Simulation summary

Task: estimate the r2SCAN+rVV10 result for an O atom (in ClMoO2; bonded to Mo, and to Hf of the surface) of the adsorbed product of the step N-H* + MoO2Cl2 → N-MoO2Cl* + HCl on amine-functionalized monoclinic HfO2(001) bearing 3.8 bridging NH2 and 3.8 bridging OH groups per square nanometer (coverage 0.95 per nm²) (remark: the surface is metastable, as it has a lower form; the product may have lower forms).
Answer: oxygen–molybdenum bond length 1.79 Å, O–Hf bond length to the surface 2.21 Å and height h above the top non-H atom of the adsorbate-free slab 0.7 Å

Q: What does r2SCAN+rVV10 give for an O atom (bonded to Mo, and to Si of the surface; one of 2 alike) of intact adsorbed MoO2Cl2 on NiSi(010) (clean surface, Pnma indexing, b = shortest axis) (coverage 0.89 per nm²) (remark: the thin slab distorts; the surface is metastable, as it has a lower form)?
A: The oxygen–molybdenum bond length is 1.93 Å, the O–Si bond length to the surface is 1.66 Å and the height h above the top non-H atom of the adsorbate-free slab is 1.4 Å.

Q: What does r2SCAN+rVV10 give for an O atom (in ClMoO2; bonded to Mo, and to W of the surface) of the adsorbed product of the step MoO2Cl2 → MoO2Cl* + Cl* on clean W(110) surface (coverage 0.88 per nm²) (remark: the product may have lower forms)?
A: The oxygen–molybdenum bond length is 1.88 Å, the O–W bond length to the surface is 1.92 Å and the height h above the top non-H atom of the adsorbate-free slab is 2.1 Å.